rutile-type iridium(IV) oxide, Se_{Ir} center, 12.5% Se doping by r2SCAN → density of states within about 0.4 eV of the Fermi level 0.458 states/eV per atom
Mo3Ti (Fm-3m, #225), Sc_{Ti} center, 1 in every 8 substituted by r2SCAN → density of states within about 0.4 eV of the Fermi level 0.824 states/eV per atom